Simulation summary

La2TeBr2 in R-3m by r2SCAN+rVV10, from the optical spectrum -> plasma frequency ωp of the free electrons 3.03 eV
hexagonal AlSrSi in P-6m2, no. 187 by r2SCAN, from the optical spectrum -> plasma frequency ωp of the free electrons 3.98 eV
cubic Ti7AlN8 in Fm-3m, no. 225 by r2SCAN, from the optical spectrum -> plasma frequency ωp of the free electrons 5.68 eV
trigonal Co3GeSi5 in P3m1, no. 156, wavelength: 555, thickness: 10 by PBEsol, from the optical spectrum -> plasma frequency ωp of the free electrons 6.02 eV
hexagonal close-packed Al by r2SCAN, from the optical spectrum -> plasma frequency ωp of the free electrons 12.76 eV; vs measured: Al (Fm-3m): plasma energy 15.2 eV (from fit of measured dielectric function to free-electron model, optical)
trigonal Ba2K3N in P-3m1, no. 164 by r2SCAN, from the optical spectrum -> plasma frequency ωp of the free electrons 3.08 eV
tetragonal ZnCuLi4Ge2 in P-4m2, no. 115 by r2SCAN+rVV10, from the optical spectrum -> plasma frequency ωp of the free electrons 5.52 eV
tetragonal MnLaTe4 in P4/nmm, no. 129 by r2SCAN+rVV10, from the optical spectrum -> plasma frequency ωp of the free electrons 4.75 eV